Mg2HgZn5S8 (space group P3m1) by PBEsol (remark: without LO-TO splitting) → highest zone-center phonon frequency 411 cm⁻¹
tetragonal MgNb2Ni3 (space group P4/mmm, tetragonal) by r2SCAN → volume 13.9 Å³ per atom
InGa4P5 (space group R3m) by LDA → volume 20.6 Å³ per atom
orthorhombic BiGaTe3 (space group Cmc21, orthorhombic) by r2SCAN+D3(BJ) → hole mass (harmonic mean over directions) 0.673 m_e
orthorhombic TaPd (space group Pmma, orthorhombic) by r2SCAN → formation energy -0.23 eV per atom
TiAuB (space group P-3m1) by r2SCAN → resistivity at 300 K 35.5 μΩ cm
SrCaNI (space group R-3m) by r2SCAN → computed band gap 2.50 eV
orthorhombic Mg2AsN3 (space group Cmc21, orthorhombic) by PBEsol → static dielectric constant 9.2
monoclinic MoTa2W3 (space group P2/m, monoclinic) by EAM (force field) → volume 16.4 Å³ per atom
orthorhombic PtPd2 (space group Cmcm, orthorhombic) by LDA (VWN) → density of states within about 0.2 eV of the Fermi level 1.964 states/eV per atom
monoclinic TaOI3 (space group C2/m, monoclinic) by r2SCAN+D3(BJ) → volume 31.4 Å³ per atom
DyY2Si6 (space group R-3m) by PBEsol → net magnetic moment 0.48 μB per atom
trigonal PtSn2S5Se (space group P3m1, trigonal) by r2SCAN+D3(BJ) (remark: without LO-TO splitting) → highest zone-center phonon frequency 364 cm⁻¹
trigonal LiI (space group P-3m1, trigonal), +1% uniaxial strain parallel to [1-100] by LDA → energy relative to the unstrained cell 0.070 meV/atom, uniaxial stress, positive in tension 0.085 GPa
tetragonal BaPdTe2 (space group I-4m2, tetragonal) by PBEsol → density 6.960 g/cm³, mean distance to the nearest neighbour 2.862 Å, lattice constant a 4.668 Å, lattice constant c 10.93 Å, mean distance from the Pd site to its 4 nearest neighbours 2.618 Å
rhombohedral Ru2CO (space group R3m, rhombohedral) by PBEsol (remark: doubtful: the cell is unstable against strain in DFT) → elastic constant C11 335.6 GPa, elastic constant C12 279.4 GPa, elastic constant C13 179.8 GPa, elastic constant C33 237.4 GPa, elastic constant C44 -72.85 GPa